DFT results

a-Ga-Zn-O (cation ratio Ga:Zn = 1:1), O atom (bonded to 2 Ga and 2 Zn; 3.63 Å from the defect) at interstitial H (charge -1; as H on metal; nearest metals Zn at 1.7 Å, Zn at 1.7 Å, Ga at 2.6 Å, Ga at 3.0 Å and Zn at 3.4 Å) by r²SCAN (remark: not checked against measurements; a learned potential made the glass; the structure isn't a minimum in HSE06; usually not the lowest form at this charge; without the cell's charged background, about 0.2 eV higher per unit of positive charge; with the core hole its sign may differ) → initial-state O 1s binding-energy shift (relative to its element's mean in the defect-free film) 0.46 eV, initial-state O 1s binding-energy shift (relative to the same atom without the defect) -0.08 eV
amorphous Ga-Zn oxide (Ga:Zn = 1:5), O atom (bonded to 4 Zn; 3.08 Å from the defect) at interstitial H (charge -1; as H on metal; nearest metals Zn at 1.6 Å, Zn at 1.7 Å, Zn at 2.4 Å, Zn at 2.4 Å and Zn at 3.0 Å) by r²SCAN (remark: not checked against measurements; a learned potential made the glass; usually not the lowest form at this charge; without the cell's charged background, about 0.2 eV higher per unit of positive charge; with the core hole its sign may differ) → initial-state O 1s binding-energy shift (relative to its element's mean in the defect-free film) 0.15 eV, initial-state O 1s binding-energy shift (relative to the same atom without the defect) 0.18 eV